PbCd$_{2}$SeTe$_{2}$ (P3m1, #156), at a pressure of 0.5 GPa by PET-OMAD-S (machine-learned potential) => volume 34.9 Å³/atom